- ZnLaSn (I4/mmm), keeping the MgLaSn lattice: HISS (remark: doubtful: the average over energy may be far from the value at the Fermi level itself, and can even change the other way) N(E) within ~0.2 eV of E_F 0.316 states/eV per atom
- Cu₂Ag (P3̄m1): r2SCAN+SOC (remark: doubtful) N(E) within ~0.2 eV of E_F 0.327 states/eV per atom
- Nb₅Hf (C2/m), -1.5% uniaxial strain parallel to [100]: HSE12s+SOC N(E) within ~0.2 eV of E_F 1.143 states/eV per atom, strain energy per atom 1.414 meV/atom, axial stress under uniaxial loading (tensile positive) -1.982 GPa
- Mg₂PtAg (Fm3̄m): r2SCAN+rVV10 N(E) within ~0.2 eV of E_F 0.295 states/eV per atom, mean magnitude of the group velocity on the Fermi surface 11.13 10⁵ m/s, direction-averaged Drude plasma frequency 7.812 eV, ρ_0λ averaged over transport directions 9.293 10⁻¹⁶ Ω m²
- WZrSi₂ (P2₁/m): r2SCAN+SOC N(E) within ~0.2 eV of E_F 0.352 states/eV per atom
- La₃Zn₂ (I4/mmm): HISS N(E) within ~0.2 eV of E_F 0.645 states/eV per atom
- In₄NAs₃ (Pmm2): optB88-vdW N(E) within ~0.2 eV of E_F 0.048 states/eV per atom
- BaCaGeBi (Pmmm), keeping the BaCaSnBi lattice: r2SCAN+SOC N(E) within ~0.2 eV of E_F 0.516 states/eV per atom, mean magnitude of the group velocity on the Fermi surface 6.933 10⁵ m/s
- YScAg₄ (C2/m): HSE06 hybrid DFT N(E) within ~0.2 eV of E_F 0.331 states/eV per atom, G_VRH 37.62 GPa, VRH Young's modulus 97.86 GPa, ν (Hill average) 0.301, polycrystalline longitudinal sound velocity 4.130 km s⁻¹, transverse sound velocity v_t of the polycrystalline aggregate 2.205 km s⁻¹
- MgMnCo₂ (P4/mmm), (001) plane strained biaxially by -2.25%, remaining dimensions unchanged: DFT-LDA N(E) within ~0.2 eV of E_F 0.847 states/eV per atom, mean magnitude of the group velocity on the Fermi surface 1.901 10⁵ m/s, spin polarization around the Fermi energy 61.98 %, maximum spin magnetic moment on a single atom 1.843 Bohr magnetons
- LaYAuPd (F4̄3m): DFT (PBEsol) N(E) within ~0.2 eV of E_F 0.813 states/eV per atom, mean magnitude of the group velocity on the Fermi surface 4.519 10⁵ m/s, G_VRH 14.99 GPa, VRH Young's modulus 42.47 GPa, single-crystal elastic constant C11 109.9 GPa, single-crystal elastic constant C12 72.82 GPa
- ZrIn₂Al (I4/mmm), keeping the ZrIn₂Ga lattice: WC N(E) within ~0.2 eV of E_F 0.325 states/eV per atom, mean magnitude of the group velocity on the Fermi surface 6.567 10⁵ m/s
- YCuMnGe2 (I-4m2), +0.75% uniaxial strain along [110]: r2SCAN+rVV10 N(E) within ~0.2 eV of E_F 0.398 states/eV per atom, spin polarization around the Fermi energy -36.15 %, maximum spin magnetic moment on a single atom 3.626 Bohr magnetons, strain energy per atom 0.406 meV/atom, axial stress under uniaxial loading (tensile positive) 1.016 GPa
- MnTe2 (P-3m1): rVV10 N(E) within ~0.2 eV of E_F 0.572 states/eV per atom, mean magnitude of the group velocity on the Fermi surface 4.262 10⁵ m/s, spin polarization around the Fermi energy 23.58 %, G_VRH 14.64 GPa, VRH Young's modulus 38.64 GPa, single-crystal elastic constant C11 68.67 GPa
- ordered In₀.₂₅Ga₀.₅Al₀.₂₅ (P4/mmm): r2SCAN meta-GGA N(E) within ~0.2 eV of E_F 0.411 states/eV per atom
- V2Al3 (C2/m): DFT (PBEsol) N(E) within ~0.2 eV of E_F 0.403 states/eV per atom, G_VRH 89.47 GPa, VRH Young's modulus 220.2 GPa, ν (Hill average) 0.231, polycrystalline longitudinal sound velocity 7.740 km s⁻¹, transverse sound velocity v_t of the polycrystalline aggregate 4.580 km s⁻¹
- CuHfN₂ (I4₁/amd): r2SCAN meta-GGA N(E) within ~0.2 eV of E_F 0.319 states/eV per atom
- Al₄NAs₃ (Amm2), +0.5% (001) biaxial strain: r2SCAN+D4 (remark: doubtful: the average over energy may be far from the value at the Fermi level itself, and can even change the other way) N(E) within ~0.2 eV of E_F 0.078 states/eV per atom
- ZrNi2Sn (Fm-3m): DFT (PBEsol) N(E) within ~0.2 eV of E_F 0.579 states/eV per atom, mean magnitude of the group velocity on the Fermi surface 3.672 10⁵ m/s, direction-averaged Drude plasma frequency 3.966 eV, ρ_0λ averaged over transport directions 13.41 10⁻¹⁶ Ω m²
- Ni₄N (Pm3̄m), +2.4% (001) biaxial strain: DFT (PBEsol) N(E) within ~0.2 eV of E_F 1.685 states/eV per atom, spin polarization around the Fermi energy -48.68 %, maximum spin magnetic moment on a single atom 0.675 Bohr magnetons, strain energy per atom 15.02 meV/atom, avg. in-plane stress (+ = tension) 9.452 GPa
- YPd2Al3 (P6/mmm), +1.5% biaxial strain in the (10-10) plane: DFT (PBEsol) N(E) within ~0.2 eV of E_F 0.417 states/eV per atom, strain energy per atom 5.962 meV/atom, avg. in-plane stress (+ = tension) 3.637 GPa
- L21 HfPd₂Sn, keeping the TiPd₂Sn lattice: TPSS N(E) within ~0.2 eV of E_F 0.376 states/eV per atom, mean magnitude of the group velocity on the Fermi surface 5.510 10⁵ m/s
- Nb5Cu (Cmmm): HISS N(E) within ~0.2 eV of E_F 0.830 states/eV per atom
- MgZn₆In (P6̄m2), keeping the MgCu₆In lattice: DFT-LDA N(E) within ~0.2 eV of E_F 0.268 states/eV per atom
- HfAgInSn (Pmmm): HSE06 hybrid DFT N(E) within ~0.2 eV of E_F 0.353 states/eV per atom, mean magnitude of the group velocity on the Fermi surface 7.200 10⁵ m/s
- AgIn₂NiBiSb (C2), pressure: 2 GPa: HSE06 hybrid DFT N(E) within ~0.2 eV of E_F 0.395 states/eV per atom
- ThCr2Si2-type SrCo₂Si₂: SG4 N(E) within ~0.2 eV of E_F 0.453 states/eV per atom
- Co3AlNi2 (P3m1): DFT-LDA N(E) within ~0.2 eV of E_F 1.044 states/eV per atom, spin polarization around the Fermi energy -45.54 %, maximum spin magnetic moment on a single atom 1.710 Bohr magnetons
- TaAu (Cmcm), keeping the TaPt lattice: HSE12s N(E) within ~0.2 eV of E_F 0.764 states/eV per atom, mean magnitude of the group velocity on the Fermi surface 4.059 10⁵ m/s
- L12-ordered NiPt₃: SCAN N(E) within ~0.2 eV of E_F 1.209 states/eV per atom, mean magnitude of the group velocity on the Fermi surface 3.622 10⁵ m/s, spin polarization around the Fermi energy -42.58 %, maximum spin magnetic moment on a single atom 1.169 Bohr magnetons
- MgCdCu (P4/nmm), keeping the MgAgCu lattice: r2SCAN+SOC N(E) within ~0.2 eV of E_F 0.215 states/eV per atom
- K2Ag4BiAs (Pmm2): HSE06 hybrid DFT N(E) within ~0.2 eV of E_F 0.069 states/eV per atom, G_VRH 9.24 GPa, VRH Young's modulus 24.12 GPa, ν (Hill average) 0.305, polycrystalline longitudinal sound velocity 2.394 km s⁻¹, transverse sound velocity v_t of the polycrystalline aggregate 1.268 km s⁻¹